Simulation summary

crystal & system & functional & remark & electron collisional ionisation rate coefficient in a Maxwellian plasma with kT_e = 2 eV [m³/s] & electron collisional ionisation rate coefficient in a Maxwellian plasma with kT_e = 3 eV [m³/s] & electron collisional ionisation rate coefficient in a Maxwellian plasma with kT_e = 5 eV [m³/s] & electron collisional ionisation rate coefficient in a Maxwellian plasma with kT_e = 10 eV [m³/s] \\
\hline
gaseous TiCp2 & name: bis(cyclopentadienyl)titanium & binary-encounter-Bethe (BEB) theory on Hartree-Fock orbitals with an ωB97M-V threshold & not checked against measurements; Hartree-Fock's electronic state may differ from DFT's & 3.4e-15 & 1.5e-14 & 6e-14 & 2.3e-13 \\
gaseous CBr & name: bromomethylidyne radical & binary-encounter-Bethe (BEB) theory on Hartree-Fock orbitals with an ωB97M-V threshold & not checked against measurements & 1.9e-16 & 1.4e-15 & 8.8e-15 & 4.3e-14 \\
gaseous HfCp(OMe) & name: (cyclopentadienyl)(methoxo)hafnium & binary-encounter-Bethe (BEB) theory on Hartree-Fock orbitals with an ωB97M-V threshold & not checked against measurements; Hartree-Fock's electronic state may differ from DFT's; spin-contaminated & 2.4e-15 & 1.1e-14 & 4.4e-14 & 1.7e-13 \\
gaseous GeCl3(NSi2H6) & name: trichloro(disilylamino)germane & binary-encounter-Bethe (BEB) theory on Hartree-Fock orbitals with an ωB97M-V threshold & not checked against measurements & 2.8e-16 & 3e-15 & 2.4e-14 & 1.4e-13 \\
gaseous GeMe(SiH3) & name: methyl(silyl)germanium & binary-encounter-Bethe (BEB) theory on Hartree-Fock orbitals with an ωB97M-V threshold & not checked against measurements & 7.6e-16 & 4.6e-15 & 2.3e-14 & 1e-13 \\
gaseous Me2S & name: dimethyl sulfide & binary-encounter-Bethe (BEB) theory on Hartree-Fock orbitals with an ωB97M-V threshold & not checked against measurements & 4.2e-16 & 2.7e-15 & 1.5e-14 & 7.2e-14 \\
gaseous InMe2(OH2) & name: aquadimethylindium & binary-encounter-Bethe (BEB) theory on Hartree-Fock orbitals with an ωB97M-V threshold & not checked against measurements & 1.1e-15 & 5.4e-15 & 2.4e-14 & 1e-13 \\
gaseous VI4 & name: vanadium tetraiodide & binary-encounter-Bethe (BEB) theory on Hartree-Fock orbitals with an ωB97M-V threshold & not checked against measurements; its ionization threshold is unsure; Hartree-Fock's electronic state may differ from DFT's & 1.1e-15 & 8.3e-15 & 4.6e-14 & 2e-13 \\
gaseous HOCO & name: hydroxyformyl radical & binary-encounter-Bethe (BEB) theory on Hartree-Fock orbitals with an ωB97M-V threshold & not checked against measurements & 4.6e-17 & 4.2e-16 & 3.3e-15 & 2.2e-14 \\
gaseous BMe(NEtMe) & name: (ethylmethylamido)(methyl)boron & binary-encounter-Bethe (BEB) theory on Hartree-Fock orbitals with an ωB97M-V threshold & not checked against measurements & 7.5e-16 & 4e-15 & 2.1e-14 & 1e-13 \\
gaseous Hdmamp & name: 1-dimethylamino-2-methyl-2-propanol & binary-encounter-Bethe (BEB) theory on Hartree-Fock orbitals with an ωB97M-V threshold & not checked against measurements & 3.7e-16 & 2.9e-15 & 2e-14 & 1.2e-13 \\
gaseous WH2Cl2 & name: dichlorodihydridotungsten & binary-encounter-Bethe (BEB) theory on Hartree-Fock orbitals with an ωB97M-V threshold & not checked against measurements; Hartree-Fock's electronic state may differ from DFT's & 2.4e-16 & 2.1e-15 & 1.5e-14 & 7.9e-14 \\
gaseous BeMe & name: methylberyllium & binary-encounter-Bethe (BEB) theory on Hartree-Fock orbitals with an ωB97M-V threshold & not checked against measurements & 4.8e-16 & 2.6e-15 & 1.2e-14 & 4.9e-14 \\
gaseous MnI2 & name: manganese diiodide & binary-encounter-Bethe (BEB) theory on Hartree-Fock orbitals with an ωB97M-V threshold & not checked against measurements; its ionization threshold is unsure; Hartree-Fock's electronic state may differ from DFT's & 7.4e-16 & 5.4e-15 & 3e-14 & 1.3e-13 \\
gaseous AlMe2(PH3) & name: dimethyl(phosphine)aluminium & binary-encounter-Bethe (BEB) theory on Hartree-Fock orbitals with an ωB97M-V threshold & not checked against measurements & 2e-15 & 8.3e-15 & 3.4e-14 & 1.3e-13 \\
gaseous InH2(AsH3) & name: (arsine)dihydridoindium & binary-encounter-Bethe (BEB) theory on Hartree-Fock orbitals with an ωB97M-V threshold & not checked against measurements & 1.1e-15 & 5.3e-15 & 2.3e-14 & 9.3e-14 \\
gaseous Ta(SH)4 & name: tetrakis(sulfanyl)tantalum & binary-encounter-Bethe (BEB) theory on Hartree-Fock orbitals with an ωB97M-V threshold & not checked against measurements; Hartree-Fock's electronic state may differ from DFT's & 7.9e-16 & 5.7e-15 & 3.4e-14 & 1.6e-13 \\
gaseous AgCl(CO) & name: carbonylchlorosilver & binary-encounter-Bethe (BEB) theory on Hartree-Fock orbitals with an ωB97M-V threshold & not checked against measurements; Hartree-Fock's electronic state may differ from DFT's & 3.5e-16 & 2.6e-15 & 1.5e-14 & 7.5e-14 \\
gaseous PH2(SiMe3) & name: (trimethylsilyl)phosphine & binary-encounter-Bethe (BEB) theory on Hartree-Fock orbitals with an ωB97M-V threshold & not checked against measurements & 4.6e-16 & 3.6e-15 & 2.3e-14 & 1.2e-13 \\
gaseous In(Me-amd) & name: (N,N'-dimethylacetamidinato)indium & binary-encounter-Bethe (BEB) theory on Hartree-Fock orbitals with an ωB97M-V threshold & not checked against measurements & 1.2e-15 & 6.5e-15 & 3.1e-14 & 1.4e-13 \\
gaseous Sn(SiH3)4 & name: tetrakis(silyl)tin & binary-encounter-Bethe (BEB) theory on Hartree-Fock orbitals with an ωB97M-V threshold & not checked against measurements & 1e-15 & 7.3e-15 & 4.2e-14 & 1.9e-13 \\
gaseous As(tBu) & name: (tert-butyl)arsenic & binary-encounter-Bethe (BEB) theory on Hartree-Fock orbitals with an ωB97M-V threshold & not checked against measurements & 7.4e-16 & 4.6e-15 & 2.5e-14 & 1.1e-13 \\
gaseous PFCl2 & name: dichlorofluorophosphine & binary-encounter-Bethe (BEB) theory on Hartree-Fock orbitals with an ωB97M-V threshold & not checked against measurements & 1.3e-16 & 1.3e-15 & 1e-14 & 5.9e-14 \\
gaseous CF3NF2 & name: pentafluoromethylamine & binary-encounter-Bethe (BEB) theory on Hartree-Fock orbitals with an ωB97M-V threshold & not checked against measurements & 1.5e-17 & 2.1e-16 & 2.5e-15 & 2.3e-14 \\